Simulation summary

Compound; Symmetry; System; Theory; Remark; Result
amorphous Ga-Zn oxide (Ga:Zn = 1:5); -; "O atom (bonded to 4 Zn; 3.24 Å from the defect) (the higher in shift of 2 such) at an O vacancy (charge 0; the missing O was bonded to 4 Zn; nearest metals Zn at 1.5 Å, Zn at 1.5 Å, Zn at 1.9 Å, Zn at 2.4 Å and Zn at 3.4 Å)"; DFT (r2SCAN); "not checked against measurements; a learned potential made the glass; with the core hole its sign may differ"; "initial-state ΔBE(O 1s) vs. the O mean in the defect-free film 0.20 eV; ΔE_B(O 1s, initial state) with respect to the same site in the defect-free cell -0.05 eV"
fluorinated wurtzite ZnO(10-10) slab, 11.9 F per nm²; -; "surface O atom (bonded to 2 Zn, and to Ta of the adsorbate; 1.4 Å below the adsorbate-free surface's top heavy atom) beside reacted TaCl5 (split into Cl4Ta (on F, O and Zn) and Cl (on Zn)), coverage 0.75 per nm²"; r²SCAN+rVV10; "the surface is metastable, as it has a lower form; other products may be lower"; "shortest O-Zn bond distance 2.01 Å; largest bonded O–Zn distance 2.05 Å; O–Ta bond length to the adsorbate 1.87 Å"
amorphous In-Ga-O with In:Ga = 1:5; -; "Ga atom (bonded to 4 O; 3.94 Å from the defect) at interstitial H (charge +1; as a hydroxyl; nearest metals Ga at 2.5 Å, Ga at 2.6 Å, In at 2.7 Å, Ga at 3.2 Å and Ga at 3.4 Å)"; DFT (r2SCAN); "not checked against measurements; a learned potential made the glass; includes a lasting rearrangement of the glass; without the cell's charged background, about 0.2 eV higher per unit of positive charge; with the core hole its sign may differ"; "initial-state ΔBE(Ga 1s) vs. the Ga mean in the defect-free film -0.33 eV; ΔE_B(Ga 1s, initial state) with respect to the same site in the defect-free cell -0.10 eV"
amorphous Ga-Zn oxide (Ga:Zn = 5:1); -; O atom (bonded to 2 Ga and 1 Zn at 1.84 to 1.92 Å), defect-free, quenched sample 7; r²SCAN with semicore states; "such values missed their lab check; a learned potential made the glass"; C_Q (e²qQ/h) of ¹⁷O 6.51 MHz
clean Mo(110) surface; -; "C atom (bonded to H and 2 C, and to Mo of the surface; C-C 1.44 to 1.46 Å, C-surface Mo 2.20 Å; one of 3 alike) of intact adsorbed PhSH, coverage 0.89 per nm²"; RPBE ΔSCF on r²SCAN+rVV10 geometries; "not checked against measurements; at best metastable, as a reacted form is lower"; core-level C 1s binding-energy shift (relative to C bonded to H and 2 C in gaseous PhSH, a mean over 3 such atoms, after adding the adsorbate-free surface's work function) -1.64 eV
zinc-blende InP; F-43m; Ca on In's site next to a vacancy of In, in the lowest form on its migration path; DFT-PBEsol; "the pair may not be bound; a rival form or path lies close; the same calculation in r2SCAN missed its lab check"; "algebraically smallest eigenvalue of P_ij, the elastic dipole tensor, in the -4 charge state with E_F at the valence-band edge (positive if the crystal expands) -8.4 eV; elastic dipole P_mid (intermediate eigenvalue, positive for outward expansion of the crystal), charge -4, E_F = VBM -6.5 eV; largest principal elastic dipole component, q = -4, Fermi level referenced to and set at the VBM (positive sign for lattice dilation) -5.9 eV"
SiO2(101) (α-cristobalite, 4.9 single silanols/nm²); -; band of the twist of SiH2 bonded to N and O (one mode per cell) at the reacting site after the step O-SiMe3* + SiH2(NEt2)2 → O-SiH2(NEt2)* + SiMe3(NEt2) (earlier: SiMe3(NMe2) binds at O-H and loses NMe2 as HNMe2), 1.6 nm² cell; r²SCAN+rVV10; "such values missed their lab check in r2SCAN+rVV10; the product may have lower forms"; "harmonic vibrational frequency 771 1/cm; harmonic wavenumber with deuterium substituted for hydrogen 563 1/cm"
corundum (Al2O3); -; aluminum-site tantalum, charge -3, spin 1/2, about C1 symmetry, nucleus: Ta with 6 O at 2.10 to 2.24 Å, part of the defect and with the most spin; PBEsol on HSE06 geometries; "transition-metal guests' couplings missed their lab check; this charge is never the stable one; the orbital term is left out, and may be large; the isotropic part lacks core polarization"; axial component b of the ¹⁸¹Ta hyperfine tensor (A∥ = A_iso + 2b) -54.8 MHz
O vacancy in the vicinity of the a-SiO2/a-ZrO2 interface; -; 2.7 Å into the amorphous SiO2 from interface 2, at a site bonded to 2 Si, Fermi level at the VBM of amorphous ZrO2, against O2 molecules; HISS; "one site in one model; not checked against measurements"; ΔH_f (q = 0) 6.22 eV
amorphous Ta2O5 with 4.7 OH groups/nm²; -; "C atom (in CH3AlCl; bonded to 3 H and Al) of the adsorbed product of the step O-H* + AlMe2Cl → O-AlMeCl* + CH4, coverage 0.79 per nm²"; r²SCAN on r²SCAN+rVV10 geometries; "one small patch, and a learned potential made the glass; the surface is metastable, as it has a lower form; the product may have lower forms"; "atoms-in-molecules (AIM) charge on C in the ground state -0.73 e; C Bader charge (core-hole state, incl. hole charge) -1.33 e; Bader electron gain ΔN of the adsorbate in response to core ionization (overestimates the transferred charge) 0.10"
dissociation of adsorbed BH3 into adsorbed BH2 and H on Cl-precovered Ir(111) (7.8 Cl atoms per nm²); -; 1.03 nm² cell; RPBE//rev-vdW-DF2; "the layer rearranges into a higher form than its reference, and a lower one may exist; the search may have missed a lower arrangement of the layer; the saddle is mainly another motion than the bond's breaking; further bonds break past the saddle; the top lies below the separated reactants or products"; activation energy (E_a) relative to the adsorbed reactant state 0.14 eV
Ge(100)-(2×1), with one SH and one H on each dimer, and every SH on the same side of the row; -; "band of the S-H stretch of SH bonded to Ge (mixed with the S-H stretch of weakly hydrogen-bonded SH bonded to Ge; 2 modes per cell) at the reacting site before the step S-H* + Hf(NMe2)4 → S-Hf(NMe2)3* + HNMe2, 1.3 nm² cell"; r²SCAN+rVV10; -; "bond length averaged over the stretching bonds 1.346 Å; longitudinal Cartesian force constant between the bonded atoms 24.7 eV/Å²; assigned motion's contribution to the vibrational band 75 %"
clean (010) face of orthorhombic NiSi (Pnma, shortest axis b); -; "surface Ni atom (bonded to H and 3 Si, and to Si of the adsorbate; 0.2 Å above the adsorbate-free surface's top heavy atom) beside intact adsorbed SiH2, coverage 0.89 per nm²"; r²SCAN on r²SCAN+rVV10 geometries; "the thin slab distorts; the surface is metastable, as it has a lower form; at best metastable, as a reacted form is lower; a bond of the surface opens"; "atoms-in-molecules (AIM) charge on Ni in the ground state -0.40 e; Ni Bader charge (core-hole state, incl. hole charge) -0.04 e"
amorphous In-Zn-O with In:Zn = 5:1; -; "O atom (bonded to 3 In and 1 Zn; to 1 In and 3 Zn without the defect; 1.55 Å from the defect) at interstitial H (charge -1; as a hydroxyl; nearest metals Zn at 2.4 Å, Zn at 2.4 Å, Zn at 2.5 Å, In at 2.5 Å and In at 3.1 Å)"; DFT (r2SCAN); "such values missed their lab check; a learned potential made the glass; metals trap two of the electrons, and in HSE06 such forms are almost never as stable as charge +1; includes a lasting rearrangement of the glass"; "C_Q (e²qQ/h) of ¹⁷O 1.75 MHz; EFG tensor asymmetry 0.14"
alpha-quartz GeO2; P3121; Li on Ge's site; DFT (r2SCAN); -; "shortest Li–O separation, defect charge 0 1.88 Å; off-centre displacement of the Li atom at charge 0 1.29 Å; shortest Li–O separation, defect charge -1 1.85 Å; off-centre displacement of the Li atom at charge -1 1.03 Å; shortest Li–O separation, defect charge -2 1.82 Å; off-centre displacement of the Li atom at charge -2 0.45 Å"
W-site La in amorphous W4N; -; mean over sites; RPBE on r²SCAN geometries; "not checked against measurements; a learned potential made the glass"; formation energy of the substitutional atom, bulk La and W references 2.72 eV
breaking of the Y-O bond in a cluster model of Y2O3, Y(OH)2(H2O)-OY(OH)2(H2O), by HF with H3O⁺ participation in the aqueous phase; -; 3 further explicit waters, etchant at 1 mol/L, its parts already together, a path on which the metal first binds the new group; ωB97M-V/SMD//B3LYP-D4; "this method missed its lab check; the change with temperature is unreliable; the metal has fewer neighbors than in many solids, so may react far more easily than its film; the metal may hold too few waters; ωB97M-V's barriers on metals are below measured ones; forms with a further bridge, which can be much lower, were left out"; log10 of the per-bond transition state theory rate in s⁻¹ at 80 °C with 1 M preformed etchant complex 6.5
initially bare cubic TaN(100), then modified (added O: 5.2 per nm²); -; recoil ejection of N from the surface, kick along the outward normal to the N atom, which has 3 N-Ta bonds to the surface and lies 0.81 Å below the highest atom, 0.77 nm² cell at 0 K, one trajectory after a recoil of 10.39 eV; r²SCAN molecular dynamics; -; "normal kinetic energy of the N atom at 57.82 fs 0.86 eV; normal kinetic energy of the N atom at 73.14 fs 0.75 eV"
SiH4* on Mo3Si(110) (Si-terminated) with 7.4 Br per nm² pre-adsorbed; -; 1.35 nm² cell; rev-vdW-DF2; this method missed its lab check on clean surfaces; chemisorption or physisorption energy (negative if bound) -0.19 eV
isolated Mo adatom at the B-type step (triangular microfacet) on Ag(111); -; -; RPBE; "the same calculation in r2SCAN+rVV10 missed its lab check on metal adatoms; the adatom is metastable, as it's lower once it enters or rearranges the surface"; E_ad at the lower side of the step edge (isolated-atom reference, negative = stable) -2.033 eV
individual In atom on the (111) surface of Pt; -; -; DFT-PBEsol; the same calculation in r2SCAN+rVV10 missed its lab check on barriers; minimum activation energy for surface diffusion by hopping 0.103 eV
H interstitial near the nitrided SiO2/4H-SiC interface on the polar faces; -; 4.7 Å into the 4H-SiC from interface 2, the C face, (000-1), of 4H-SiC against nitrided SiO2, bonded to 1 C at charge +1, bonded to 4 Si at charge -1, Fermi level at the VBM of 4H-SiC, against H2 molecules; HISS; "one site in one model; not checked against measurements"; "ΔH_f (q = +1) 0.42 eV; ΔH_f (q = 0) 3.15 eV"
reaction Co(iPr-amd)2(g) + 2 BH3(g) → Co(s) + 2 BH2N(C(CH3)(NCH(CH3)2))(CH(CH3)2)(g) + H2(g); -; iPr-amd: N,N'-diisopropylacetamidinate; rev-vdW-DF2; this method missed its lab check, putting depositions too far uphill; "electronic reaction energy ΔE_r -4.85 eV; Gibbs free energy change at 200 °C for gaseous reactants and products each at 1 bar -4.80 eV; Gibbs free energy change at 300 °C for gaseous reactants and products each at 1 bar -4.80 eV; Gibbs free energy change at 400 °C for gaseous reactants and products each at 1 bar -4.80 eV"
substitutional Cl on the Sc sublattice at the Al3Sc(111)/Si-terminated 3C-SiC(111) coincidence interface; -; substituting on the most compressed Sc site, one solute atom per 1.16 nm², matched at 4:13 surface cells, rotated by 13.9°, SiC strained by 4.1% and 4.1%; DFT (r2SCAN); "not checked against measurements; an idealized interface, with no sites tried inside the SiC"; ΔE_seg from a substitutional site in bulk Al3Sc (negative = attractive) -2.48 eV